Calculated properties

non-crystalline In-Ga oxide of metal composition In:Ga = 1:5, O atom (bonded to 3 Ga; 2.59 Å from the defect) at an O vacancy holding one H (charge -1; as H on metal; the missing O was bonded to 3 Ga; nearest metals Ga at 1.4 Å, Ga at 1.9 Å, Ga at 2.0 Å, Ga at 3.2 Å and Ga at 3.5 Å) by r2SCAN meta-GGA (remark: such values missed their lab check; a learned potential made the glass; metals trap two of the electrons, and in HSE06 such forms are almost never as stable as charge +1) -> oxygen-17 quadrupolar coupling C_Q 6.26 MHz, quadrupolar asymmetry parameter η_Q 0.25
non-crystalline Ga-Zn oxide of metal composition Ga:Zn = 5:1, O atom (bonded to 4 Ga; to 3 Ga without the defect; 3.62 Å from the defect) at an O vacancy with two H 2.7 and 4.2 Å away (charge +2; as one H on metal and a hydroxyl; the missing O was bonded to 3 Ga; the metals nearest to the vacant site are Ga at 2.0 Å, Ga at 2.1 Å, Ga at 2.4 Å, Ga at 2.8 Å and Ga at 3.4 Å) by r2SCAN meta-GGA (remark: such values missed their lab check; a learned potential made the glass) -> oxygen-17 quadrupolar coupling C_Q 2.30 MHz, quadrupolar asymmetry parameter η_Q 0.67